formula; space group; system; functional; result
φ-AgIn2; I4/mcm; (110) surface; the study of adsorption in BEEF-vdW (on RPBE's structures); "σ_BEEF-vdW(ΔE_ads(O)) 0.33 eV; Bayesian error estimate for the OOH adsorption energy (BEEF-vdW) 0.28 eV; BEEF-vdW ensemble spread of the difference between the O* and OOH* binding energies 0.19 eV"
Ga16Al16BiAs31; Fmm2; -; HSEsol; formation energy per atom -0.50 eV/atom
ZnIn2SnO6; Ibca; -; DD-RSH-CAM with spin-orbit coupling; calculated DD-RSH-CAM minimum direct gap minus fundamental gap 0.00 eV
Cs2Cu3NiF10; #2; -; r2SCAN+U; cell volume per atom 15.3 Å^3/atom
TlBiP2S6; #4; -; r2SCAN+rVV10; "modulus of rigidity 13 GPa; elastic modulus 34 GPa"
Hf2RuOs; #225; (110) slab; DFT-r2SCAN; surface energy per unit area 2.69 J/m2
LiZnPS4; #82; -; DFT-r2SCAN; "density ρ 2.72 g/cm^3; formation energy with respect to competing phases 20 meV per atom; energy of cohesion 3.37 eV/atom"
ScAl2B6; #191; -; DFT-r2SCAN; "average surface energy of the equilibrium crystal shape 2.026 J/m2; Wulff area ratio A_{hkl}/A_total for the dominant form 36 %; degree of flatness of the equilibrium particle shape 1.32; Wulff crystal sphericity 0.95; formation energy ΔEf for a 5 nm crystallite -0.200 eV/atom"
D03 Ta3W; -; (331) slab; DFT-r2SCAN; work function Φ 4.32 eV
Mg4ZnSe5; R3m; Sn on Se's site; the study of a defect (r2SCAN+rVV10, against HSE06's band edges); E_form (mid-gap Fermi level, growth conditions favoring the defect) 3.22 eV
Mn5SiB2; #140; -; DFT-PBEsol; cell volume per atom 9.5 Å^3/atom
AgZnGaSe3; #122; -; DFT-HSE06; formation energy per atom -0.66 eV/atom